- digallium pentatelluride in No. 87, [100] axis strained uniaxially by +0.75%: DFT-LDA (remark: without LO-TO splitting) highest Γ-point phonon frequency 231 cm^-1
- In3SbSe2 in Immm, at 0.5 GPa: r2SCAN meta-GGA lattice parameter a 4.175 Å, lattice parameter b 5.921 Å, lattice parameter c 12.59 Å, calculated density 6.662 g/cc, avg. NN distance rNN 2.892 Å, average of the 6 shortest interatomic distances from the Se site 2.954 Å